First-principles data

We ran DD-r²SCAN on a missing indium atom (v_In) in InGaZnO4 (P2/m) (ordered cation arrangement, at the In site with 6 O nearest neighbours, mean distance 2.19 Å, net magnetization 1 μB in charge state -2 and 0 μB in charge state -3) and found that its trap level Et − Ev (2-/3-) is 2.15 eV and its trap depth Ec − Et (2-/3-) is 1.93 eV.
When a zirconium–hydrogen defect pair (Zr_Si–H_i) in low quartz (SiO2) (charge -1, atom: Zr with 1 H at 1.92 Å and 4 O at 1.96 to 2.00 Å, part of the defect) is calculated with r2SCAN, the net Bader charge on Zr in the ground state is 2.55 e.
When P21/c ZrO2 with 6.25% of the cations replaced by La, charge-balanced by O vacancies at 1.56% site concentration (epitaxially strained to the (001) plane of the polar phase at +2% biaxial strain, in its own lowest-energy orientation, single Zr30La2O63 SQS) is calculated with PBEsol (remark: not checked against measurements), the short lattice constant of the pseudocubic cell is 5.178 angstrom, the intermediate pseudo-cubic cell parameter is 5.178 angstrom and the longest pseudocubic lattice parameter is 5.390 angstrom.
When calcium-doped Hf0.5Zr0.5O2 in the polar Pca2_1 phase, Ca on 3.12% of cation sites with compensating V_O on 1.56% of O sites ((111) film, equibiaxial strain +3%, one SQS realization, cell contents Zr16Hf15CaO63) is calculated with PBEsol (remark: not checked against measurements), the a is 5.306 angstrom, the b-axis lattice parameter is 5.105 angstrom and the c is 5.119 angstrom.